DFT results

La$_3$ScMg$_2$ (Cmmm)
functional: r2SCAN
net moment: 0.04 μB/atom

rubidium lanthanum uranium selenide (Rb₃La₃USe₈) (R3̄m)
functional: r²SCAN+rVV10
net moment: 0.00 μB/atom

thallium copper uranium selenide (Tl₃Cu₄USe₆) (P2₁/c)
functional: r2SCAN
net moment: 0.00 μB/atom

MgPuBr$_6$ (P-31m)
functional: r²SCAN+rVV10
net moment: 0.00 μB/atom

ZrTaFeRu (P4mm)
functional: r2SCAN
net moment: 0.26 μB/atom

Y$_5$Os$_2$O$_{12}$ (C2/m)
functional: r2SCAN
net moment: 0.00 μB/atom

Sc$_2$Zn (P6$_3$/mmc)
functional: r2SCAN
net moment: 0.00 μB/atom

Tl$_2$MnF$_4$ (I4/mmm)
functional: r²SCAN+U
net moment: 0.00 μB/atom

Na$_2$MgMn$_2$O$_6$ (R-3)
functional: r²SCAN+U
net moment: 0.55 μB/atom

K$_2$AcNp$_3$O$_{12}$ (R-3m)
functional: r2SCAN
net moment: 0.11 μB/atom

KCaCu$_2$Cl$_6$ (P-1)
functional: r²SCAN+rVV10
net moment: 0.10 μB/atom

VI$_2$ (vanadium diiodide) (R-3m)
functional: r²SCAN+U+rVV10
net moment: 0.00 μB/atom

Rb$_4$Np$_3$PuO$_{12}$ (Fmmm)
functional: r2SCAN
net moment: 0.00 μB/atom

ZrCrAl$_6$ (P4/mmm)
functional: r2SCAN
net moment: 0.31 μB/atom

Y$_2$Fe$_2$Al$_2$C (C2/m)
functional: r2SCAN
net moment: 0.00 μB/atom

K$_3$YNp$_2$Te$_6$ (C2/m)
functional: r²SCAN+rVV10
net moment: 0.00 μB/atom

NiS$_2$O$_6$ (R3)
functional: r²SCAN+U+rVV10
net moment: 0.00 μB/atom

Rb$_2$NaVF$_6$ (R-3m)
functional: r²SCAN+U
net moment: 0.20 μB/atom

TaCo4Au (F-43m)
functional: r2SCAN
net moment: 0.99 μB/atom

K$_2$Ba$_2$NpO$_6$ (C2/m)
functional: r²SCAN+U
net moment: 0.09 μB/atom

Sr$_5$Ir$_3$O$_{12}$ (P-62m)
functional: r2SCAN
net moment: 0.08 μB/atom

Ca2TiIr3 (P63/mmc)
functional: r2SCAN
net moment: 0.00 μB/atom

LaY$_2$Mg (P4/mmm)
functional: r2SCAN
net moment: 0.00 μB/atom

BaSr$_8$Ca$_3$ (P-31m)
functional: r2SCAN
net moment: 0.13 μB/atom